Computed values

P42/nmc-phase HfO2 whose cation sites are 12.5% Sc and whose anion sites are 6.25% F, stress-free, one quasi-random Hf28Sc4O60F4 cell by r²SCAN+rVV10 (remark: this method missed its lab check; the tetragonal cell is distorted, and is tetragonal only on average) → energy relative to the polar Pca21 phase 51.8 meV per formula unit
a-In2O3, O atom (bonded to 3 In; 3.33 Å from the defect) at an O vacancy holding one H (charge +1; as H on metal; the missing O was bonded to 4 In; nearest metals In at 2.0 Å, In at 2.5 Å, In at 2.6 Å, In at 3.0 Å and In at 3.7 Å) by DFT (r2SCAN) (remark: not checked against measurements; a learned potential made the glass; without the cell's charged background, about 0.2 eV higher per unit of positive charge; with the core hole its sign may differ) → initial-state O 1s binding-energy shift (relative to its element's mean in the defect-free film) -0.40 eV, initial-state O 1s binding-energy shift (relative to the same atom without the defect) 0.09 eV
clean SrO-terminated (001) surface of tetragonal SrTiO3, etch step *Sr + *OH + HF(g) → *Sr-F + H2O(g) (HF turning OH into H2O, with its F going to Sr; once the site has reacted with 1 HF), 1.21 nm² cell by r²SCAN+rVV10 (remark: not checked against measurements; a higher saddle may lie on the way; a lower path may exist; the saddle covers only a later part of the step; the saddle covers only part of the step) → reverse barrier (from the adsorbed products) 0.36 eV
clean (100) surface of silicon with p(2×2) ordering of buckled dimers, C atom (in C2H6N; bonded to 3 H and N; one of 2 alike) of the adsorbed product of the step HfCp(NMe2)3 → Hf(C5H5)(NMe2)2* + NMe2*, coverage 0.85 per nm² by PBEsol ΔSCF on r²SCAN+rVV10 geometries (remark: not checked against measurements; the product may have lower forms) → core-level C 1s binding-energy shift (relative to C bonded to 3 H and N in gaseous HfCp(NMe2)3) -0.36 eV
the gas-phase dissociative ionization e⁻ + SiPhCl3 → SiPhCl2⁺ + Cl + 2 e⁻ by ωB97M-V//ωB97X-D3(BJ) (remark: not checked against measurements) → thermochemical threshold energy at 0 K 11.51 eV
isolated neutral C–Si atom pair, lowest electronic state found, positive if the Si end is positive by scalar-relativistic r²SCAN → dipole moment (0.07 Å apart) 3.60 D, dipole moment (0.1 Å apart) 4.86 D, dipole moment (0.125 Å apart) 4.67 D, dipole moment (0.15 Å apart) -0.22 D, dipole moment (0.2 Å apart) -1.77 D, dipole moment (0.25 Å apart) -1.57 D
A15 triniobium aluminide (Pm-3n) by rev-vdW-DF2 (remark: not checked against measurements) → harmonic free energy of formation at 200 °C -0.174 eV/atom, harmonic free energy of formation at 300 °C -0.174 eV/atom, harmonic free energy of formation at 400 °C -0.174 eV/atom
amorphous InGaZnO4, Zn atom (bonded to 4 O; to 5 O without the defect; 2.14 Å from the defect) at an O vacancy (charge +2; the missing O was bonded to 2 In and 1 Zn; nearest metals Zn at 2.1 Å, In at 2.2 Å, In at 2.4 Å, Ga at 3.1 Å and Ga at 3.4 Å) by HSE06 on r²SCAN geometries (remark: such values missed their lab check; a learned potential made the glass; the sign means little, as η is near 1) → quadrupole coupling C_Q of ⁶⁷Zn -21.7 MHz